Simulation summary

Within HSE06@PBE, a neutral oxygen vacancy (site 3 of 4) in ordered Sn0.25Ge0.75O2 in P2 (24-atom cell) is found to have a calculated width of the largest electronic gap close to EF of 2.381 eV and a calculated HOMO-LUMO gap of 2.381 eV.
Within MACE-MPA-0 (machine-learned potential), nitrogen-site carbon (site 2 of 4) in yttrium scandium nitride (YSc7N8) in P2/m (1 in 16) is found to have a substitution energy E_sub of 3.48 eV.
The (110) face of stishovite (silica) in P4_2/mnm (5.9 Å film) was studied in DFT (PBEsol), where its mean nearest-neighbor separation equals 1.709 Å, its film thickness measured between the outermost atomic centers equals 5.538 Å and its minimum atomic pair distance r_min equals 1.672 Å.
Within HSE06@PBE, arsenic-site antimony in CuPt-ordered GaP0.5As0.5 (1 in 7) is found to have a calculated width of the largest electronic gap close to EF of 1.515 eV and a calculated HOMO-LUMO gap of 1.515 eV. In the lab, undoped GaP0.5As0.5 (alloy, F-43m) shows a band gap of 2.05 eV.
Within DFT-LDA, a sheet of BiVSe4 in P2/m (1 layer) (remark: doubtful: the cell's symmetry or starting geometry may have kept it from a lower structure) is found to have a density of states within about 0.2 eV of the Fermi energy of 0.410 states/eV per atom, a spin polarization ratio near the Fermi energy of 28.75 % and a max. atomic spin moment ms of 0.182 μ_B.
The (10-11) face of silver (Ag) in R-3m (4.9 Å film) was studied in DFT-LDA (remark: doubtful: it includes the strain energy of another functional's geometry), where its specific surface energy equals 1.17 J/m2. Experiment gives Ag (Fm-3m) a mean surface energy of 1.14 J/m².
Within DFT (PBE), In substituting for Cd in Li2CdPb in Fm-3m (1 in 8) (remark: doubtful: it includes the strain energy of another functional's geometry) is found to have a substitution energy E_sub of -0.09 eV.
Within DFT (PBE), the (001) surface of γ-TiCu in P4/nmm (11.7 Å film) is found to have a density of states within about 0.2 eV of the Fermi energy of 1.116 states/eV per atom.